Compound, System, Theory, Remark, Result
amorphous gallium zinc oxide with an atomic Ga:Zn ratio of 1:1, "O atom (bonded to 1 Ga and 3 Zn; 3.13 Å from the defect) at an O vacancy holding one H (charge +1; as H on metal; the missing O was bonded to 1 Ga and 3 Zn; nearest metals Zn at 1.9 Å, Zn at 1.9 Å, Ga at 2.0 Å, Zn at 2.4 Å and Zn at 3.7 Å)", r2SCAN, "not checked against measurements; a learned potential made the glass; without the cell's charged background, about 0.2 eV higher per unit of positive charge; with the core hole its sign may differ", initial-state O 1s binding-energy shift (relative to its element's mean in the defect-free film) 0.28 eV; initial-state O 1s binding-energy shift (relative to the same atom without the defect) 0.22 eV
amorphous indium zinc oxide with an atomic In:Zn ratio of 1:2, "Zn atom (bonded to 4 O; 2.91 Å from the defect) at an O vacancy (charge +2; the missing O was bonded to 1 In and 3 Zn; nearest metals Zn at 2.1 Å, Zn at 2.3 Å, In at 2.6 Å, Zn at 2.9 Å and Zn at 2.9 Å)", HSE06 on r2SCAN geometries, such values missed their lab check; a learned potential made the glass, quadrupole coupling C_Q of ⁶⁷Zn 36.1 MHz
extra Au atom in organosilicate glass (SiCOH) with one methyl group to each Si, "q = 0 e, averaged over the simulation cells", r2SCAN, the glass is a bond-switching model, Bader charge of Au (at the start of migration) -0.45 e; net spin moment (at the start of migration) 1 μB; distance from Au to its nearest atom (at the start of migration) 2.12 Å; strain energy of the glass (at the start of migration) 4.14 eV
clean SrO-terminated (001) surface of tetragonal SrTiO3, "etch step CHF3(g) → CHF2 (on 1 O and 2 Sr) + F (on 4 Sr and 1 Ti), with the surface's Ti-O, Sr-O and Sr-O parted (CHF3 breaking its C-F bond), 1.21 nm² supercell", rev-vdW-DF2//r2SCAN+rVV10, not checked against measurements, reaction energy (from the separated reactants to the product) -3.04 eV
reaction Ru(C6H6)(chd)* → Ru(chd)* + C6H6* on Ru(10-15), "chd: 1,3-cyclohexadiene", r2SCAN+rVV10//rev-vdW-DF2, "the same calculation in rev-vdW-DF2 missed its lab check; an adsorbate's ring lies on the surface, and has nearly left its metal; no saddle, as the path falls straight to the products", energy of the proposed path's top above the adsorbed reactant 0.22 eV
bixbyite yttrium sesquioxide, "Co_Y, Y site with 6 O ligands, mean bond length 2.28 Å, net spin moment 5 μB when the charge is +3 and 6 μB when it is +2", HSE06, the same atoms are lower as another defect; may be a broken-symmetry spin state; the spin is unsure; such energies were too low in their lab check, vertical emission energy if radiative (electron capture at charge +3) 4.19 eV
the gas-phase protolysis Ni(CH2CHCH2)Cp + (CH3)3CNH2 → Ni((CH3)3CNH)Cp + CH3CHCH2, -, ωB97M-V//ωB97X-D3(BJ), this method missed its lab check on transition metals' reaction enthalpies, reaction enthalpy at 298 K 37.3 kJ/mol; Gibbs energy of reaction at 100 °C and 1 bar 25.3 kJ/mol; Gibbs energy of reaction at 200 °C and 1 bar 22.9 kJ/mol; Gibbs energy of reaction at 300 °C and 1 bar 20.8 kJ/mol; Gibbs energy of reaction at 400 °C and 1 bar 18.8 kJ/mol
Hf(CH3)* + CH3* formation from Hf(CH3)2* on the (210) plane of HfSi with a terminating Si layer (unit cell edges b < c < a), -, harmonic transition-state theory on r2SCAN+rVV10//rev-vdW-DF2, the same calculation in rev-vdW-DF2 missed its lab check on barriers, "log10 of the forward rate constant in s⁻¹ (200 °C) -4.4; log10 of the forward rate constant in s⁻¹ (300 °C) -1.4; log10 of the forward rate constant in s⁻¹ (400 °C) 0.6; log10 of the backward rate constant in s⁻¹ (300 °C, per site at unit coverages) 9.5"
pristine platinum (111) substrate, "surface Pt atom (bonded to H and 9 Pt; 0.1 Å above the adsorbate-free surface's top heavy atom; one of 3 alike) beside the adsorbed product of the step OMe* → H2C=O* + H* (earlier: OMe is adsorbed alone), surface concentration Γ = 0.94 nm⁻²", RPBE ΔSCF on r2SCAN+rVV10 geometries, the program warned about the relaxation's electronic state; the product may have lower forms, "core-level Pt 4f7/2 binding energy (from the Fermi level, calibrated to one measured line) 70.88 eV; core-level Pt 4f7/2 binding-energy shift (relative to the substrate's own line) -0.18 eV"
rutile-type TiO2 with 1 substitutional B on the Ti sublattice and 1 interstitial H per 16-formula-unit cell, "most stable of the configurations tested, unstressed P1 structure, axes as in ideal rutile with a ≤ b", PBEsol on r2SCAN+rVV10 geometries, not checked against measurements; the rutile cell can't hold a distortion that may lower it, mean Born effective charge of O along a -2.92 e; mean Born effective charge of O along b -2.90 e; mean Born effective charge of O along c -3.53 e; mean Born effective charge of H along a 1.00 e; mean Born effective charge of H along b 0.47 e; mean Born effective charge of H along c 0.71 e
dimerized Si(100)-(2×1) slab with one Si–NH2 and one Si–H bond per dimer (all Si–NH2 on the same side of the row), "band of the antisymmetric N-H stretch of NH2 bonded to Si (3 modes per cell) at the reacting site before the step N-H* + SiMe3(NMe2) → N-SiMe3* + HNMe2, 1.2 nm² surface cell", rev-vdW-DF2, not checked against measurements, "infrared intensity (per cell, field normal to the surface) 2.6 km/mol"
reaction HCl* + O* → OH* + Cl* on Si/Ti-terminated C54-TiSi2(131) (axes a < b < c), -, harmonic transition-state theory on rev-vdW-DF2, this method missed its lab check on barriers; a reactant or product has no intact minimum, "log10 of the backward rate constant in s⁻¹ (300 °C, per site at unit coverages) -2.3"
α-cristobalite SiO2(101) with 4.9 single silanols per nm², "band of the O-H stretch of weakly hydrogen-bonded OH bonded to Si (the higher in wavenumber of 2 such; 2 modes per cell) at the reacting site before the step O-H* + Hf(MeCp)2Me(OMe) → O-Hf(MeCp)2(OMe)* + CH4, 1.6 nm² cell", r2SCAN+rVV10, such values missed their lab check in r2SCAN+rVV10, harmonic wavenumber (intensity-weighted mean) 3773 cm-1; harmonic wavenumber with D in place of H 2747 cm-1
the gas-phase ion-pair formation e⁻ + SiI(NMe2)2 → SiI(NMe2)⁻ + NMe2⁺ (rearranged) + e⁻, -, CCSD(T)//ωB97X-D3(BJ), not checked against measurements, thermochemical threshold energy at 0 K 7.09 eV
"SiMe3Cl adsorbed on bare tetragonal W2N(001), of the β-Mo2N type", "undissociated, 0.68 molecules/nm²", rev-vdW-DF2, "the surface is metastable, as it has a lower form; at best metastable, as a reacted form is lower in r2SCAN+rVV10", shortest bond from adsorbate Cl to surface W 2.61 Å
the reaction Ru(Me-amd)2(CO)2* → Ru(CH3NC(CH3)NCH2)(Me-amd)(CO)2* + H* on Ru/Si-terminated CsCl-type RuSi(110), "Me-amd: N,N'-dimethylacetamidinate", optB88-vdW//rev-vdW-DF2, "the same calculation in rev-vdW-DF2 missed its lab check; the barrier may be too low, as DFT didn't follow the whole path", activation barrier from the adsorbed reactant 1.05 eV; energy of the transition state relative to the gas-phase reactant -0.33 eV
Mg-Si co-doped wurtzite Al0.67Sc0.33N with 2.08% Mg and 2.08% Si on the cation sites, "zero stress, one Al30Sc16SiMgN48 special quasirandom structure (SQS)", HSE06, -, longitudinal sound speed along c at open circuit 8.83 km/s
In2O3 in the amorphous state, "O atom (bonded to 4 In; 2.98 Å from the defect) at an O vacancy with one H 2.5 Å away (charge -1; as H on metal; the missing O was bonded to 3 In; the metals nearest to the vacant site are In at 1.7 Å, In at 2.0 Å, In at 2.5 Å, In at 3.3 Å and In at 4.0 Å)", LAK on r2SCAN geometries, "such values missed their lab check; a learned potential made the glass; it may ionize in a larger cell; metals trap two of the electrons, and in HSE06 such forms are almost never as stable as charge +1", quadrupole coupling C_Q of ¹⁷O 1.70 MHz
clean (101)-oriented anatase-type TiO2 surface, "Cl atom (bonded to Zr) of intact adsorbed ZrCl4, surface concentration Γ = 0.86 nm⁻²", r2SCAN ΔSCF on r2SCAN+rVV10 geometries, not checked against measurements, core-level Cl 2p3/2 binding-energy shift (relative to Cl bonded to Zr in gaseous ZrCl4) -2.58 eV; initial-state part of the Cl 2p3/2 shift (relative to Cl bonded to Zr in gaseous ZrCl4) -1.27 eV; final-state (screening) part of the Cl 2p3/2 shift (relative to Cl bonded to Zr in gaseous ZrCl4) -1.31 eV
β-Si3N4(0001) slab with 6.0 NH2 and 6.0 NH surface sites per nm², "reaction N-GaEt2* + NH3 + NH3 → N-GaEt(NH2)* + C2H6 + NH3 (co-reactant's ligand exchange; following N-H* + GaEt3 → N-GaEt2* + C2H6; the grafted Ga is bonded to one N and one NH2 of the surface), cell area 1.50 nm²", HSE06-D3(BJ)//r2SCAN+rVV10, not checked against measurements, "co-adsorption energy of both molecules before reaction (negative if bound) -0.81 eV; reaction energy (from the separated reactants to the separated products, at the best site found) -0.79 eV; reaction energy (from the separated reactants to the adsorbed products, before desorption) -0.84 eV"
boron nitride, "struck B lattice atom, h-BN structure, bonded to 3 N, 192-atom cell, 0 K, r2SCAN+rVV10 lattice parameters, PKA direction [0.37 -1 0.63 0.62] in four-index notation, 58° off-bond, 0.6 Å impact parameter on the N atom 4.1 Å ahead, individual trajectory, recoil energy 39.1 eV", r2SCAN, not checked against measurements, potential energy over the perfect crystal's (at the trajectory's highest frame) 31.19 eV
non-crystalline In–Ga–Zn oxide with [In]:[Ga]:[Zn] = 5:1:6, "O atom (bonded to 1 In and 3 Zn; 3.00 Å from the defect) at an O vacancy (charge 0; the missing O was bonded to 4 Zn; nearest metals Zn at 1.5 Å, Zn at 1.6 Å, Zn at 1.7 Å, Zn at 2.9 Å and Zn at 3.2 Å)", r2SCAN, such values missed their lab check; a learned potential made the glass, quadrupole coupling C_Q of ¹⁷O -1.76 MHz; field-gradient asymmetry η 0.54
wurtzite gallium mononitride, "(P_N–Mn_Ga) defect complex, 0 charge state, C_3v configuration", PBEsol at r2SCAN's lattice, -, bond length P-Mn (at the defect) 2.191 Å
a Si dangling bond (backed by three Si) near the interface of HfSiO4 on Si(001), "0.6 Å into the Si from interface 1, the upper (001) face of Si against HfSiO4, total charge +1, reaction: Si-H → bare Si + H in a nearby bond", r2SCAN, one path at one site in one model; only H's modes are counted; the same calculation in HSE06 missed its lab check, zero-point correction to the forward barrier (with hydrogen) -0.071 eV; zero-point correction to the forward barrier (with deuterium) -0.050 eV; zero-point correction to the reverse barrier (with hydrogen) -0.063 eV; zero-point correction to the reverse barrier (with deuterium) -0.045 eV; zero-point correction to the reaction energy (with hydrogen) -0.008 eV; zero-point correction to the reaction energy (with deuterium) -0.005 eV